DFT results

Ga₃AlIn₂N₆ (P31m, #157) by SevenNet-l3i5 (machine-learned potential) → isotropic shear modulus μ (Hill approximation) 76.05 GPa, VRH Young's modulus 196.3 GPa, highest zone-center phonon frequency of the computed cell 694.9 cm^-1, GaAlN₂–GaInN₂ mixing energy (P3m1 endmembers as reference) -8.562 meV/atom, VRH Poisson's ratio 0.291, theoretical Vickers hardness (Hv, empirical model) 11.48 GPa
Ga₄SbAs₃ (P-43m, #215) by GFN1-xTB (tight binding) → isotropic shear modulus μ (Hill approximation) 25.19 GPa, VRH Young's modulus 65.87 GPa, C11 81.37 GPa, C12 44.79 GPa, C44 31.22 GPa, VRH Poisson's ratio 0.307
HfZr₂CN₂ (I4mm, #107) by SevenNet-l3i5 (machine-learned potential) → isotropic shear modulus μ (Hill approximation) 133.7 GPa, VRH Young's modulus 340.6 GPa, C11 418.4 GPa, C12 192.8 GPa, C13 144.5 GPa, C33 458.0 GPa
Ca₄SnPbO₈ (P2/m, #10) by MACE-MPA-0 (machine-learned potential) → isotropic shear modulus μ (Hill approximation) 55.42 GPa, VRH Young's modulus 142.6 GPa, highest zone-center phonon frequency of the computed cell 557.2 cm^-1, Ca₂PbO₄–Ca₂SnO₄ mixing energy (Pbam endmembers as reference) 3.440 meV/atom, VRH Poisson's ratio 0.287, longitudinal wave speed cL in a polycrystal 5.954 km/s
Pb4SeS3 (Pm-3m) by PET-OMAD-S (machine-learned potential) → isotropic shear modulus μ (Hill approximation) 24.62 GPa, VRH Young's modulus 63.99 GPa, PbS–PbSe mixing energy (Fm-3m endmembers as reference) 8.498 meV/atom, VRH Poisson's ratio 0.300, longitudinal wave speed cL in a polycrystal 3.304 km/s, shear sound speed (polycrystalline) 1.767 km/s
Zn₂SeTe (P3m1, #156) by Stillinger-Weber (force field) → isotropic shear modulus μ (Hill approximation) 32.73 GPa, VRH Young's modulus 86.17 GPa, C11 132.4 GPa, C12 63.29 GPa, C13 49.14 GPa, C33 118.8 GPa
Fe₂Co₂PtNi (P4/mmm, #123) by EAM (force field) → isotropic shear modulus μ (Hill approximation) 66.03 GPa, VRH Young's modulus 177.9 GPa, C11 229.1 GPa, C12 184.2 GPa, C13 172.5 GPa, C33 225.9 GPa
HgMgZn₂S₂Se₂ (Ima2, #46) by MACE-MPA-0 (machine-learned potential) → isotropic shear modulus μ (Hill approximation) 19.57 GPa, VRH Young's modulus 52.19 GPa, highest zone-center phonon frequency of the computed cell 302.7 cm^-1, HgZn₃S₂Se₂–HgMg₃S₂Se₂ mixing energy (Amm2 endmembers as reference) 10.19 meV/atom
CsAlS2 (Fd-3m) by MACE-MPA-0 (machine-learned potential) → isotropic shear modulus μ (Hill approximation) 10.05 GPa, VRH Young's modulus 27.73 GPa, C11 41.02 GPa, C12 37.06 GPa, C44 24.81 GPa, highest zone-center phonon frequency of the computed cell 474.4 cm^-1
GaAl4P4As (Cm) by MACE-MPA-0 (machine-learned potential) → isotropic shear modulus μ (Hill approximation) 42.90 GPa, VRH Young's modulus 111.3 GPa, VRH Poisson's ratio 0.297, theoretical Vickers hardness (Hv, empirical model) 6.478 GPa, longitudinal wave speed cL in a polycrystal 7.109 km/s, shear sound speed (polycrystalline) 3.817 km/s
Mo₃Se₂S₄ (P1, #1) by PET-MAD-S 1.6+D3(BJ) (machine-learned potential) → isotropic shear modulus μ (Hill approximation) 34.09 GPa, VRH Young's modulus 81.93 GPa, highest zone-center phonon frequency of the computed cell 419.5 cm^-1, MoSe₂–MoS₂ mixing energy (R3m endmembers as reference) -0.160 meV/atom
Bi₂Sb₂STe₂Se₃ (Pm, #6) by PET-OMAD-S+D3(BJ) (machine-learned potential) → isotropic shear modulus μ (Hill approximation) 22.72 GPa, VRH Young's modulus 58.38 GPa, highest zone-center phonon frequency of the computed cell 225.1 cm^-1, Bi₂Sb₂STe₅–Bi₂Sb₂SSe₅ mixing energy (Pm endmembers as reference) 13.05 meV/atom
MgGeN₂ (magnesium germanium nitride) (R3m, #160) by PET-MAD-S 1.6 (machine-learned potential) → isotropic shear modulus μ (Hill approximation) 82.21 GPa, VRH Young's modulus 205.4 GPa, C11 273.8 GPa, C12 85.18 GPa, C13 47.22 GPa, C33 323.9 GPa
Be₄La₂YScO₁₀ (P1, #1) by SevenNet-l3i5 (machine-learned potential) → isotropic shear modulus μ (Hill approximation) 62.69 GPa, VRH Young's modulus 150.5 GPa, highest zone-center phonon frequency of the computed cell 835.1 cm^-1, Be₂LaYO₅–Be₂LaScO₅ mixing energy (Cc endmembers as reference) 12.94 meV/atom, VRH Poisson's ratio 0.200, longitudinal wave speed cL in a polycrystal 5.740 km/s
Al₅InP₂As₃Sb (P1, #1) by PET-MAD-S 1.6 (machine-learned potential) → isotropic shear modulus μ (Hill approximation) 36.41 GPa, VRH Young's modulus 92.21 GPa, highest zone-center phonon frequency of the computed cell 403.4 cm^-1, Al₆P₂As₃Sb–In₆P₂As₃Sb mixing energy (Cm endmembers as reference) -1.810 meV/atom, VRH Poisson's ratio 0.266, theoretical Vickers hardness (Hv, empirical model) 5.497 GPa
GeSi₁₁ (P-4m2, #115) by DFT-PBE → isotropic shear modulus μ (Hill approximation) 61.69 GPa, VRH Young's modulus 149.6 GPa, C11 176.8 GPa, C12 28.48 GPa